Q: What does r2SCAN give for scandium molybdenum tin nitride (ScMoSnN) [P6<sub>3</sub>mc]?
A: The resistivity ρ at 300 K is 36.6 μΩ-cm.

Q: What does r2SCAN give for tantalum niobium antimonide (Ta<sub>2</sub>NbSb) [P4<sub>2</sub>/mmc]?
A: The resistivity ρ at 300 K is 59.7 μΩ-cm.

Q: What does r2SCAN give for intermetallic Ta<sub>2</sub>NbW<sub>5</sub> [Pmm2]?
A: The resistivity ρ at 300 K is 44.0 μΩ-cm.

Q: What does r2SCAN give for PdAg3 [Pm-3m]?
A: The resistivity ρ at 300 K is 2.2 μΩ-cm.